amorphous In-Zn oxide (In:Zn = 2:1), O atom (bonded to 3 In and 1 Zn; to 2 In and 1 Zn without the defect; 3.35 Å from the defect) at interstitial H (charge -1; as a hydroxyl; nearest metals Zn at 2.3 Å, In at 2.5 Å, In at 2.7 Å, In at 2.8 Å and In at 2.9 Å) / HSE06 on r2SCAN geometries (remark: such values missed their lab check; a learned potential made the glass; it may ionize in a larger cell; metals trap two of the electrons, and in HSE06 such forms are almost never as stable as charge +1) / nuclear quadrupole coupling constant C_Q of ¹⁷O -1.11 MHz
amorphous In-Ga-Zn oxide (In:Ga:Zn = 1:4:1), O atom (bonded to 3 Ga; 3.06 Å from the defect) at interstitial H (charge -1; as a hydroxyl; nearest metals Ga at 2.4 Å, Ga at 2.4 Å, Ga at 2.5 Å, In at 2.6 Å and Ga at 2.8 Å) / HSE06 on r2SCAN geometries (remark: such values missed their lab check; a learned potential made the glass; metals trap two of the electrons, and in HSE06 such forms are almost never as stable as charge +1; includes a lasting rearrangement of the glass) / nuclear quadrupole coupling constant C_Q of ¹⁷O 6.29 MHz
amorphous Ga-Zn oxide (Ga:Zn = 1:2), O atom (bonded to 1 Ga and 3 Zn; 3.12 Å from the defect) at an O vacancy holding two H (charge 0; as two H on metals; the missing O was bonded to 1 Ga and 3 Zn; nearest metals Ga at 1.8 Å, Zn at 2.1 Å, Zn at 2.2 Å, Zn at 3.1 Å and Zn at 3.2 Å) / HSE06 on r2SCAN geometries (remark: such values missed their lab check; a learned potential made the glass; includes a lasting rearrangement of the glass; the sign means little, as η is near 1) / nuclear quadrupole coupling constant C_Q of ¹⁷O -2.03 MHz
low-density amorphous InGaZnO$_4$ (5.24 g/cm³), O atom (bonded to 1 In, 1 Ga and 1 Zn; 2.32 Å from the defect) at interstitial H (charge +1; as a hydroxyl; nearest metals Zn at 2.5 Å, Zn at 2.6 Å, Ga at 3.3 Å, Zn at 3.4 Å and In at 3.4 Å) / r2SCAN meta-GGA (remark: such values missed their lab check; a learned potential made the glass; includes a lasting rearrangement of the glass) / nuclear quadrupole coupling constant C_Q of ¹⁷O 2.36 MHz / η$_Q$ 0.82
amorphous Ga-Zn oxide (Ga:Zn = 5:1), O atom (bonded to 3 Ga; to 3 Ga and 1 Zn without the defect; 3.06 Å from the defect) at an O vacancy (charge 0; the missing O was bonded to 2 Ga and 1 Zn; nearest metals Ga at 1.3 Å, Zn at 1.8 Å, Ga at 2.4 Å, Ga at 2.9 Å and Zn at 3.5 Å) / r2SCAN meta-GGA (remark: such values missed their lab check; a learned potential made the glass) / nuclear quadrupole coupling constant C_Q of ¹⁷O 3.78 MHz / η$_Q$ 0.23
amorphous In-Ga-Zn oxide (In:Ga:Zn = 5:1:3), O atom (bonded to 4 In at 2.12 to 2.28 Å), defect-free, quenched sample 6 / r2SCAN with semicore states (remark: such values missed their lab check; a learned potential made the glass) / nuclear quadrupole coupling constant C_Q of ¹⁷O 1.99 MHz
amorphous In-Ga oxide (In:Ga = 2:1), O atom (bonded to 3 Ga at 1.85 to 1.87 Å), defect-free, quenched sample 5 / r2SCAN with semicore states (remark: such values missed their lab check; a learned potential made the glass) / nuclear quadrupole coupling constant C_Q of ¹⁷O 5.11 MHz
amorphous Ga-Zn-O with Ga:Zn = 1:1, O atom (bonded to 2 Ga and 1 Zn at 1.82 to 1.93 Å), quenched sample no. 5, free of defects / LAK on r2SCAN geometries (remark: such values missed their lab check; a learned potential made the glass; the sign means little, as η is near 1) / nuclear quadrupole coupling constant C_Q of ¹⁷O 4.40 MHz
amorphous Ga-Zn-O with Ga:Zn = 2:1, O atom (neighbours Ga at 1.86 Å (which has 4 O), Zn at 1.96 Å (2 O), Zn at 1.98 Å (5 O); 3.47 Å from the defect) at an O vacancy holding one H (charge -1; as H on metal; the missing O was bonded to 2 Ga and 1 Zn; nearest metals Ga at 1.4 Å, Zn at 1.8 Å, Ga at 2.2 Å, Ga at 3.1 Å and Ga at 3.2 Å) / LAK on r2SCAN geometries (remark: such values missed their lab check; a learned potential made the glass; metals trap two of the electrons) / nuclear quadrupole coupling constant C_Q of ¹⁷O 3.88 MHz / η$_Q$ 0.48
amorphous In-Ga-Zn oxide (In:Ga:Zn = 3:1:1), O atom (bonded to 4 In; 2.97 Å from the defect) at interstitial H (charge -1; as a hydroxyl; nearest metals Zn at 2.5 Å, In at 2.6 Å, In at 2.6 Å, Ga at 2.6 Å and In at 2.9 Å) / r2SCAN meta-GGA (remark: such values missed their lab check; a learned potential made the glass; metals trap two of the electrons, and in HSE06 such forms are almost never as stable as charge +1; includes a lasting rearrangement of the glass) / nuclear quadrupole coupling constant C_Q of ¹⁷O 2.36 MHz / η$_Q$ 0.77
amorphous In-Ga-Zn oxide (In:Ga:Zn = 2:3:1), O atom (bonded to 1 In and 2 Ga at 1.82 to 2.32 Å), defect-free, quenched sample 5 / r2SCAN with semicore states (remark: such values missed their lab check; a learned potential made the glass) / nuclear quadrupole coupling constant C_Q of ¹⁷O 5.65 MHz
a-InGaZnO (In:Ga:Zn = 2:1:3), O atom (bonded to 2 In, 1 Ga and 1 Zn; 3.64 Å from the defect) at interstitial H (charge +1; as a hydroxyl; nearest metals Zn at 2.6 Å, Ga at 2.8 Å, In at 2.8 Å, In at 2.8 Å and Ga at 2.9 Å) / LAK on r2SCAN geometries (remark: such values missed their lab check; a learned potential made the glass; includes a lasting rearrangement of the glass) / nuclear quadrupole coupling constant C_Q of ¹⁷O 3.93 MHz
amorphous In-Zn-O with In:Zn = 5:1, O atom (bonded to 3 In and 1 Zn at 2.02 to 2.44 Å), quenched sample no. 7, free of defects / r2SCAN with semicore states (remark: such values missed their lab check; a learned potential made the glass; the sign means little, as η is near 1) / nuclear quadrupole coupling constant C_Q of ¹⁷O -2.84 MHz
a-InGaZnO (In:Ga:Zn = 3:2:1), O atom (bonded to 1 In and 2 Ga at 1.84 to 2.23 Å), quenched sample no. 4, free of defects / r2SCAN with semicore states (remark: such values missed their lab check; a learned potential made the glass) / nuclear quadrupole coupling constant C_Q of ¹⁷O 4.13 MHz
amorphous In-Ga-Zn oxide (In:Ga:Zn = 1:2:1), O atom (bonded to 3 In at 2.07 to 2.20 Å), defect-free, quenched sample 5 / LAK on r2SCAN geometries (remark: such values missed their lab check; a learned potential made the glass) / nuclear quadrupole coupling constant C_Q of ¹⁷O 4.27 MHz
amorphous In-Zn oxide (In:Zn = 1:2), O atom (bonded to 1 In and 3 Zn; 3.01 Å from the defect) at interstitial H (charge -1; as a hydroxyl; nearest metals Zn at 2.5 Å, In at 2.8 Å, Zn at 2.9 Å, Zn at 3.1 Å and In at 3.1 Å) / LAK on r2SCAN geometries (remark: such values missed their lab check; a learned potential made the glass; it may ionize in a larger cell; metals trap two of the electrons, and in HSE06 such forms are almost never as stable as charge +1) / nuclear quadrupole coupling constant C_Q of ¹⁷O 2.68 MHz
amorphous In-Ga oxide (In:Ga = 1:2), O atom (bonded to 3 Ga; 3.72 Å from the defect) at an O vacancy holding one H (charge +1; as H on metal; the missing O was bonded to 1 In and 2 Ga; nearest metals Ga at 1.9 Å, In at 2.2 Å, Ga at 2.3 Å, Ga at 3.1 Å and Ga at 3.7 Å) / r2SCAN meta-GGA (remark: such values missed their lab check; a learned potential made the glass) / nuclear quadrupole coupling constant C_Q of ¹⁷O 6.70 MHz / η$_Q$ 0.26
amorphous In-Ga-Zn oxide (In:Ga:Zn = 10:1:1), O atom (bonded to 3 In; 2.70 Å from the defect) (the lower in coupling of 2 such) at an O vacancy with one H 2.1 Å away (charge -1; as H on metal; the missing O was bonded to 3 In and 1 Zn; the metals nearest to the vacant site are In at 1.6 Å, In at 1.8 Å, Zn at 2.4 Å, In at 2.8 Å and In at 3.5 Å) / LAK on r2SCAN geometries (remark: such values missed their lab check; a learned potential made the glass; it may ionize in a larger cell; metals trap two of the electrons, and in HSE06 such forms are almost never as stable as charge +1) / nuclear quadrupole coupling constant C_Q of ¹⁷O 4.67 MHz
amorphous In-Ga-O with In:Ga = 1:5, O atom (bonded to 2 In and 1 Ga; 2.96 Å from the defect) at an O vacancy (charge +2; the missing O was bonded to 3 Ga; nearest metals Ga at 2.1 Å, Ga at 2.5 Å, Ga at 2.8 Å, Ga at 3.1 Å and Ga at 3.2 Å) / r2SCAN meta-GGA (remark: such values missed their lab check; a learned potential made the glass; the sign means little, as η is near 1) / nuclear quadrupole coupling constant C_Q of ¹⁷O -4.54 MHz / η$_Q$ 1
amorphous In-Ga-Zn oxide (In:Ga:Zn = 3:1:2), O atom (bonded to 1 In and 2 Ga; 2.68 Å from the defect) at an O vacancy with one H 2.8 Å away (charge -1; as H on metal; the missing O was bonded to 2 In, 1 Ga and 1 Zn; the metals nearest to the vacant site are In at 1.5 Å, In at 2.1 Å, Zn at 2.2 Å, Ga at 2.2 Å and Ga at 3.4 Å) / r2SCAN meta-GGA (remark: such values missed their lab check; a learned potential made the glass; metals trap two of the electrons, and in HSE06 such forms are almost never as stable as charge +1) / nuclear quadrupole coupling constant C_Q of ¹⁷O 5.23 MHz / η$_Q$ 0.85
a-InGaZnO (In:Ga:Zn = 1:3:6), O atom (bonded to 1 In, 1 Ga and 2 Zn; to 1 Ga and 2 Zn without the defect; 3.92 Å from the defect) at interstitial H (charge -1; as H on metal; nearest metals Zn at 1.7 Å, Zn at 1.8 Å, Zn at 1.9 Å, Zn at 2.4 Å and Ga at 3.1 Å) / HSE06 on r2SCAN geometries (remark: such values missed their lab check; a learned potential made the glass; usually not the lowest form at this charge; includes a lasting rearrangement of the glass) / nuclear quadrupole coupling constant C_Q of ¹⁷O -3.22 MHz